At the BEEF-vdW level, BaCaHg<sub>2</sub>Al<sub>2</sub> (P-3m1, #164) shows a C<sub>33</sub> of 56.78 GPa, a C<sub>44</sub> of 21.35 GPa, a Poisson's ratio (Voigt–Reuss–Hill average) of 0.210, a longitudinal acoustic velocity (polycrystalline average) of 3.438 km s⁻¹, a polycrystalline shear wave velocity of 2.083 km s⁻¹ and an elastic Debye temperature θ<sub>D</sub> of 225.7 K. At the rVV10 level, Hf<sub>3</sub>S<sub>4</sub>Se<sub>2</sub> (P3m1, #156) shows a C<sub>33</sub> of 42.61 GPa, a C<sub>44</sub> of 10.22 GPa, a Poisson's ratio (Voigt–Reuss–Hill average) of 0.236 and a hole eff. mass (directional harmonic avg.) of 0.319 m_e. At the HSE06 hybrid DFT level, Rb<sub>2</sub>CdF<sub>2</sub>Br<sub>2</sub> (I4/mmm, #139) shows a C<sub>33</sub> of 24.21 GPa, a C<sub>44</sub> of 5.09 GPa, a Poisson's ratio (Voigt–Reuss–Hill average) of 0.275, a longitudinal acoustic velocity (polycrystalline average) of 2.758 km s⁻¹, a polycrystalline shear wave velocity of 1.536 km s⁻¹ and an elastic Debye temperature θ<sub>D</sub> of 171.0 K. According to HSE06 hybrid DFT, Hf<sub>3</sub>Ag (P4/mmm, #123) has a C<sub>33</sub> of 154.5 GPa, a C<sub>44</sub> of 68.81 GPa, a Poisson's ratio (Voigt–Reuss–Hill average) of 0.276, a longitudinal acoustic velocity (polycrystalline average) of 3.814 km s⁻¹, a polycrystalline shear wave velocity of 2.122 km s⁻¹ and an elastic Debye temperature θ<sub>D</sub> of 253.9 K. At the HSE06 hybrid DFT level, HfCoNiSi<sub>3</sub> (R3m, #160) shows a C<sub>33</sub> of 271.9 GPa, a C<sub>44</sub> of 57.22 GPa, a Poisson's ratio (Voigt–Reuss–Hill average) of 0.327, a longitudinal acoustic velocity (polycrystalline average) of 5.963 km s⁻¹, a polycrystalline shear wave velocity of 3.022 km s⁻¹ and an elastic Debye temperature θ<sub>D</sub> of 414.9 K. At the GGA-PBEsol level, K2HgSnTe4 (I-42m) shows a C<sub>33</sub> of 43.82 GPa, a C<sub>44</sub> of 6.92 GPa, a Poisson's ratio (Voigt–Reuss–Hill average) of 0.283, a longitudinal acoustic velocity (polycrystalline average) of 2.360 km s⁻¹, a polycrystalline shear wave velocity of 1.299 km s⁻¹ and an elastic Debye temperature θ<sub>D</sub> of 134.2 K. At the GGA-PBEsol level, Ca<sub>8</sub>Pd<sub>3</sub>Au (P422, #89) shows a C<sub>33</sub> of 46.82 GPa, a C<sub>44</sub> of 12.75 GPa, a Poisson's ratio (Voigt–Reuss–Hill average) of 0.328, a longitudinal acoustic velocity (polycrystalline average) of 3.756 km s⁻¹, a polycrystalline shear wave velocity of 1.900 km s⁻¹ and an elastic Debye temperature θ<sub>D</sub> of 211.6 K. At the GGA-PBEsol level, plumbic oxide (PbO<sub>2</sub>) (I4<sub>1</sub>/amd, #141) shows a C<sub>33</sub> of 130.3 GPa, a C<sub>44</sub> of 16.36 GPa, a Poisson's ratio (Voigt–Reuss–Hill average) of 0.392, a longitudinal acoustic velocity (polycrystalline average) of 4.106 km s⁻¹, a polycrystalline shear wave velocity of 1.728 km s⁻¹ and an elastic Debye temperature θ<sub>D</sub> of 230.0 K.